Simulation summary

[WC] RuCuAl3 (I4mm): volume = 14 Å³ per atom